Computed values

r2SCAN run on FeLaP₂ (#129) finished: maximum ρλ over the transport axes = 63.9 ×10⁻¹⁶ Ω m²